tetragonal NaRh₄As₃ (001) in P4/mmm by the study of adsorption in HSE06 (starting from r2SCAN's structures) → adsorption energy of H by HSE06 0.16 eV, adsorption energy of CO by HSE06 -0.16 eV, adsorption energy of H less that of CO by HSE06 0.32 eV
orthorhombic CdAlSbS (001) in I2₁2₁2₁, slab: large by the study of adsorption in HSE06 (starting from r2SCAN's structures) → adsorption energy of H by HSE06 0.67 eV
rhombohedral SrSn₂P₂ (0001) in R3̄m by the study of adsorption in HSE06 (starting from r2SCAN's structures) (remark: at this coverage) → adsorption energy of H by HSE06 1.17 eV
orthorhombic Y₃Au₄Ga₇ (123) in Immm by the study of adsorption in HSE06 (starting from r2SCAN's structures) → adsorption energy of H by HSE06 -0.343 eV, adsorption energy of CO by HSE06 -0.68 eV, adsorption energy of H less that of CO by HSE06 0.34 eV